Computed values

When a free-standing 0.67 nm thick (100) film of NbP (I41md) (4 atomic layers, with 2.6 H atoms/nm² adsorbed in an ordered layer on the top face) is calculated with r2SCAN meta-GGA (remark: not checked against measurements), the surface binding energy per adsorbed H atom with respect to ½ H2 (negative if favourable, not ZPE-corrected) is -1.30 eV.